Computed values

Within rev-vdW-DF2, BaCI in P2_1/c, No. 14 is found to have a calculated E_gap of 2.5 eV.
Within PBEsol, Si: the Si(001) surface with 1 C, 1 O and 1 H added, structure 6e43fd is found to have a total energy change from the initial state of -1.44 eV.